DFT results

Electrons in α-LiAlO2 [R-3m] was studied in r2SCAN+SOC, where its Seebeck coefficient at 300 K (doping 1e+18 per cm³) equals -413 μV/K, its Seebeck coefficient at 300 K (doping 1e+19 per cm³) equals -222 μV/K and its Seebeck coefficient at 300 K (doping 1e+20 per cm³) equals -73 μV/K. Electrons in GeRuSe [Pmn2_1] was studied in r2SCAN+SOC (remark: The undoped crystal's own electrons and holes change the coefficient by 10 μV/K or more up to 10¹⁸ per cm³ at 600 K and up to 10¹⁹ at 900 K, and the second set's often at heavier doping and lower temperature too. Those values hang on the gap, and on giving electrons and holes the same relaxation time. r2SCAN usually makes a gap too narrow. HSE06 gives these bands a gap of 1.10 eV), where its Seebeck coefficient at 300 K (doping 1e+18 per cm³) equals -529 μV/K, its Seebeck coefficient at 300 K (doping 1e+19 per cm³) equals -334 μV/K, its Seebeck coefficient at 300 K (doping 1e+20 per cm³) equals -164 μV/K and its Seebeck coefficient at 300 K (doping 1e+21 per cm³) equals -51 μV/K. Within r2SCAN+SOC, electrons in NiAs-type BaO [P6_3/mmc] is found to have a Seebeck coefficient at 300 K (doping 1e+18 per cm³) of -524 μV/K, a Seebeck coefficient at 300 K (doping 1e+19 per cm³) of -328 μV/K, a Seebeck coefficient at 300 K (doping 1e+20 per cm³) of -147 μV/K and a Seebeck coefficient at 300 K (doping 1e+21 per cm³) of -42 μV/K. Holes in Pt4SeS3 [P-4m2] was studied in r2SCAN+SOC (remark: The undoped crystal's own electrons and holes change the coefficient by 10 μV/K or more up to 10¹⁸ per cm³ at 600 K and up to 10¹⁹ at 900 K, and the second set's often at heavier doping and lower temperature too. Those values hang on the gap, and on giving electrons and holes the same relaxation time. r2SCAN usually makes a gap too narrow. HSE06 gives these bands a gap of 1.44 eV), where its Seebeck coefficient at 300 K (doping 1e+18 per cm³) equals 492 μV/K, its Seebeck coefficient at 300 K (doping 1e+19 per cm³) equals 300 μV/K, its Seebeck coefficient at 300 K (doping 1e+20 per cm³) equals 160 μV/K and its Seebeck coefficient at 300 K (doping 1e+21 per cm³) equals 88 μV/K. Electrons in Pb2ZrTiO6 [I4mm] was studied in r2SCAN+SOC, where its Seebeck coefficient at 300 K (doping 1e+18 per cm³) equals -560 μV/K, its Seebeck coefficient at 300 K (doping 1e+19 per cm³) equals -368 μV/K, its Seebeck coefficient at 300 K (doping 1e+20 per cm³) equals -198 μV/K and its Seebeck coefficient at 300 K (doping 1e+21 per cm³) equals -58 μV/K. Within r2SCAN+SOC, electrons in Ba3Ti2O7 [Fmm2] is found to have a Seebeck coefficient at 300 K (doping 1e+18 per cm³) of -599 μV/K, a Seebeck coefficient at 300 K (doping 1e+19 per cm³) of -402 μV/K, a Seebeck coefficient at 300 K (doping 1e+20 per cm³) of -210 μV/K and a Seebeck coefficient at 300 K (doping 1e+21 per cm³) of -48 μV/K. Electrons in Tl2WO4 [P-3m1] was studied in r2SCAN+SOC, where its Seebeck coefficient at 300 K (doping 1e+18 per cm³) equals -665 μV/K, its Seebeck coefficient at 300 K (doping 1e+19 per cm³) equals -467 μV/K, its Seebeck coefficient at 300 K (doping 1e+20 per cm³) equals -270 μV/K and its Seebeck coefficient at 300 K (doping 1e+21 per cm³) equals -84 μV/K. Within r2SCAN+SOC, electrons in InAsS4 [I-4] is found to have a Seebeck coefficient at 300 K (doping 1e+18 per cm³) of -474 μV/K, a Seebeck coefficient at 300 K (doping 1e+19 per cm³) of -279 μV/K, a Seebeck coefficient at 300 K (doping 1e+20 per cm³) of -110 μV/K and a Seebeck coefficient at 300 K (doping 1e+21 per cm³) of -29 μV/K.